DFT results

PdGaO2 in R-3m, (11-20) surface, 8.8 Å film / HSE06 / electronic DOS in a window of about ±0.2 eV centered on the Fermi energy 0.222 states/eV per atom
intermetallic U₂Ni₃Al in P6₃/mmc, #194, (101̄0) facet, film thickness 13.4 Å / LDA / electronic DOS in a window of about ±0.2 eV centered on the Fermi energy 2.053 states/eV per atom / spin polarisation near the Fermi level 22.90 % / largest atomic spin magnetic moment 0.914 Bohr magnetons
AsAuN₂Ti₄ in P6̄m2, #187, (112̄0) facet, film thickness 4.6 Å / r2SCAN / electronic DOS in a window of about ±0.2 eV centered on the Fermi energy 0.549 states/eV per atom
intermetallic Fe₄Pt₃Ni in P4/mmm, #123, (110) facet, film thickness 7.5 Å / HSE06 (remark: doubtful: the cells may be in different spin or electronic states, so their differences needn't come from the stated change) / electronic DOS in a window of about ±0.2 eV centered on the Fermi energy 0.278 states/eV per atom / spin polarisation near the Fermi level -31.66 % / largest atomic spin magnetic moment 3.520 Bohr magnetons
intermetallic HfCoPt₂ in I4/mmm, #139, (100) facet, film thickness 3.9 Å / r2SCAN / electronic DOS in a window of about ±0.2 eV centered on the Fermi energy 0.613 states/eV per atom / spin polarisation near the Fermi level -15.08 % / largest atomic spin magnetic moment 1.768 Bohr magnetons
As₂SbSn₄ in I4̄2m, #121, (101) facet, film thickness 10.5 Å / r2SCAN / electronic DOS in a window of about ±0.2 eV centered on the Fermi energy 0.526 states/eV per atom
intermetallic Pd₂AuBi₄ in R3̄m, #166, (101̄1) facet, film thickness 11.8 Å / PBEsol (remark: doubtful) / electronic DOS in a window of about ±0.2 eV centered on the Fermi energy 0.338 states/eV per atom
B2 zirconium cobalt, (110) facet, film thickness 6.7 Å / PBEsol (remark: not the ground state) / electronic DOS in a window of about ±0.2 eV centered on the Fermi energy 0.733 states/eV per atom / spin polarisation near the Fermi level -0.89 % / largest atomic spin magnetic moment 0.183 Bohr magnetons